DFT results

1. Ba2Sr4Sb3F2 in I4/mmm: r2SCAN+rVV10 spectral position of the reflectivity minimum 420 nm, reflectivity at the dip 29 %
2. monoclinic Sc4GaAsTe2 in #10: r2SCAN N_3d(EF) of Sc in states/(eV·Sc atom) 0.38, N_4s(EF) of Ga in states/(eV·Ga atom) 0.001, N_4p(EF) of Ga in states/(eV·Ga atom) 0.39, N_4s(EF) of As in states/(eV·As atom) 0.001, N_4p(EF) of As in states/(eV·As atom) 0.034, N_5s(EF) of Te in states/(eV·Te atom) 0.001
3. monoclinic Cs-K-Cd-Pb compound CsK3Cd2Pb2 in #6: HSE06 calculated band gap Eg 0.30 eV
4. monoclinic thallium thorium chloride Tl3ThCl7 in #8: r2SCAN+rVV10 DOS effective mass md* of the conduction band 5.7 m₀, Nc at 300 K 3.4e+20 cm⁻³, CB1–CB2 separation 0.04 eV, hole effective mass mp* 1.9 m₀, effective hole mass for density of states calculations 3.6 m₀, hole effective density of states (Nv) at 300 K 1.7e+20 cm⁻³
5. La3CoSb in Pm-3m: r2SCAN+rVV10 5s-projected electron count per Sb site in the occupied bands 1.6, occupied Sb 5s band center relative to the Fermi level -9.34 eV, 5p-projected electron count per Sb site in the occupied bands 3.8, occupied Sb 5p band center relative to the Fermi level -2.63 eV
6. tetragonal Hf-Pd-Cu compound Hf6PdCu in #139: r2SCAN modulus of the copper nuclear quadrupole coupling e²Qq/h 17.2 MHz, highest Cu NQR frequency 8.62 MHz
7. monoclinic calcium iron rhenium oxide Ca2FeReO6 in #14: r2SCAN+U principal component of the electric field gradient at the calcium site -2.22 ×10²¹ V/m², asymmetry parameter η of the Ca EFG tensor 0.24, modulus of the calcium nuclear quadrupole coupling e²Qq/h 2.19 MHz, highest Ca NQR frequency 0.467 MHz, principal component of the electric field gradient at the iron site 13.4 ×10²¹ V/m², asymmetry parameter η of the Fe EFG tensor 0.27
8. orthorhombic calcium lanthanum arsenide CaLa4As5 in #71: r2SCAN+rVV10 density of states at the Fermi energy 0.60 per eV per atom
9. BaLaMgTaO6 in F-43m: r2SCAN dE_g/dP 28.8 meV/GPa, calculated band gap volume deformation potential -4.50 eV, calculated direct-gap volume deformation potential aV -4.52 eV, bulk modulus 156 GPa
10. monoclinic Pd-Pt-In compound Pd4Pt2In in #12: r2SCAN 5p-projected electron count per In site in the occupied bands 2.0, occupied In 5p band center relative to the Fermi level -3.75 eV
11. orthorhombic Mo(O2)F5 in #71: r2SCAN+rVV10 E_f -1.98 eV per atom
12. MnPtHfO6 in P42nm: r2SCAN+U average Bader volume of Mn 6.8 Å³, average Bader volume of Pt 12.5 Å³, average Bader volume of Hf 9.7 Å³, average Bader volume of O 11.6 Å³